## Zr3NO (R-3), neutral Zr vacancy, 30-atom cell
HSEsol results
density of states within about 0.4 eV of the Fermi level: 0.356 states/eV per atom

## InGa4Al3Se8 (P3m1), Si substituting for Al (site 1 of 3), 1 in 12
HSE06+D3(BJ) results
remark: doubtful
calculated widest gap near the Fermi level: 0.841 eV
net spin moment of the cell: 0.500 μB
largest spin moment on one atom: 0.033 μB

## Sr<sub>2</sub>IrZn(11-20) surface (R3m, No. 160), 6.5 Å thick
PBEsol results
density of states within about 0.2 eV of the Fermi level: 0.714 states/eV per atom

## In<sub>6</sub>PSb<sub>5</sub> (Cm, No. 8), neutral phosphorus antisite on the antimony site (site 2 of 5), cell size N<sub>atoms</sub> = 36
r²SCAN results
calculated gap between filled and empty levels: 0.000 eV

## Sc<sub>2</sub>Pt<sub>3</sub>Sn(10-10) surface (P-3m1, No. 164), 11.9 Å thick
r²SCAN+SOC results
remark: doubtful: it includes the strain energy of another functional's geometry
surface energy: 1.20 J/m²

## Mo<sub>5</sub>Ag (C2/m, No. 12)
HSE06 results
calculated band gap: 0.00 eV

## Sc<sub>3</sub>In<sub>3</sub>AlN<sub>7</sub> (R3m, No. 160)
HSE06 results
calculated widest gap near the Fermi level: 2.245 eV
calculated gap between filled and empty levels: 2.245 eV

## MgZn<sub>2</sub>SSe<sub>2</sub>(100) surface (I-4m2, No. 119), 9.9 Å thick
LDA results
ionization potential: 6.09 eV

## IrCo<sub>4</sub>Pt(10-10) surface (P-3m1, No. 164), 9.0 Å thick
r²SCAN results
surface energy: 2.24 J/m²

## Sr<sub>6</sub>Sb<sub>3</sub>O<sub>2</sub>, (101)-oriented film, thickness t ≈ 15 Å (ordered-cell indices), N substitution at the outermost O sites
vdW-DF2 results
density of states within about 0.2 eV of the Fermi level: 0.762 states/eV per atom

## LaY<sub>3</sub>As<sub>4</sub> (Cmmm, No. 65), neutral interstitial lanthanum, cell size N<sub>atoms</sub> = 32
PBEsol results
density of states within about 0.4 eV of the Fermi level: 0.236 states/eV per atom

## Ru<sub>9</sub>Ir<sub>5</sub> (P3m1, No. 156)
LDA results
density of states within about 0.4 eV of the Fermi level: 0.888 states/eV per atom

## Nb<sub>2</sub>TiSe<sub>6</sub>, arsenic at the selenium position (next to 1 Nb and 2 Ti) in a sheet, on 1 of 18 sublattice sites
r²SCAN results
work function: 5.14 eV

## Sr<sub>4</sub>YTe<sub>5</sub> (I4/m, No. 87), neutral tellurium monovacancy (next to 4 Sr and 2 Y), 30-atom supercell, referenced to the pure elements
PBEsol results
defect formation energy: 3.90 eV

## Mg<sub>4</sub>Au<sub>3</sub>Bi (R-3m, No. 166), neutral carbon interstitial, 32-atom supercell, referenced to the pure elements
MACE-MPA-0 (machine-learned potential) results
defect formation energy: 2.90 eV

## Sr5MgIn4 (P4/mmm), (110) surface, 8.6 Å film
PBEsol results
density of states within about 0.2 eV of the Fermi level: 0.895 states/eV per atom

## W<sub>2</sub>Mo<sub>5</sub> (I4/mmm, No. 139)
r²SCAN results
volume: 15.7 Å³ per atom

## RhCo<sub>2</sub>Pt(100) surface (I-4m2, No. 119), 3.7 Å thick
SevenNet-0 (machine-learned potential) results
surface energy: 1.86 J/m²

## Mg<sub>2</sub>Ge<sub>2</sub>P<sub>3</sub>Sb (C2, No. 5)
r²SCAN results
energy of formation: -0.30 eV per atom

## ZrTiAs<sub>2</sub>Se<sub>2</sub> (Imm2, No. 44)
PBEsol results
volume: 18.7 Å³ per atom

## Sn<sub>3</sub>GeS<sub>2</sub>Se<sub>6</sub> (P3m1, No. 156), neutral sulfur antisite on the selenium site (site 2 of 6), cell size N<sub>atoms</sub> = 36
r²SCAN+D3(BJ) results
mean outward shift of the defect site's first shell of neighbours: -0.030 Å
largest shift of a host atom: 0.030 Å

## HfTiN2 (I41/amd), neutral Hf vacancy, 32-atom cell
r²SCAN results
remark: doubtful
extinction coefficient at 589 nm: 1.807

## FeSbTe(001) surface (P2<sub>1</sub>/c, No. 14), 5.9 Å thick
PBEsol results
largest spin moment on one atom: 2.031 μB

## Hf<sub>6</sub>Ta<sub>4</sub>AlGaC<sub>4</sub> (Cm, No. 8)
MACE-MPA-0 (machine-learned potential) results
bulk modulus: 157 GPa

## Rh<sub>2</sub>O<sub>3</sub>(II), (010) surface, 7.7 Å thick
r²SCAN+SOC results
calculated band gap: 0.00 eV
experiment: bulk Rh2O3 (Rh2O3-I, corundum, R-3c): optical gap = 1.22 eV (indirect, weak transition near 830 nm, reflectance)

## CdSn<sub>3</sub>Se<sub>4</sub> (R-3m, No. 166), neutral selenium monovacancy (next to 3 Cd and 3 Sn), 32-atom supercell, referenced to the pure elements
r²SCAN+SOC results
remark: doubtful: it includes the strain energy of another functional's geometry
defect formation energy: 2.41 eV

## CrCo<sub>2</sub>Ge Heusler alloy, neutral germanium monovacancy, 32-atom supercell, referenced to the pure elements
PBEsol results
defect formation energy: 3.31 eV

## NbTe<sub>2</sub> (P-6m2, No. 187), 2D sheet, 3 monolayers
r²SCAN results
work function: 5.24 eV

## BeSnSb<sub>2</sub>(110) surface (I-42d, No. 122), 6.4 Å thick
PBEsol results
surface energy: 0.70 J/m²

## Zr<sub>2</sub>Fe<sub>8</sub>Si<sub>3</sub>Ge (Amm2, No. 38)
rMS-RPBEl results
remark: doubtful: it includes the strain energy of another functional's geometry
energy of mixing from ZrFe4Si2 and ZrFe4Ge2 in the P42/mnm structure: -0.459 meV/atom

## WTi<sub>3</sub>Mo<sub>2</sub>C<sub>6</sub> (C2/m, No. 12), neutral carbon monovacancy (next to 1 Mo, 3 Ti and 2 W), 36-atom supercell, referenced to the pure elements
r²SCAN results
defect formation energy: 0.19 eV

## Ga<sub>2</sub>BN<sub>2</sub>P (Imm2, No. 44)
PBEsol results
calculated band gap: 1.18 eV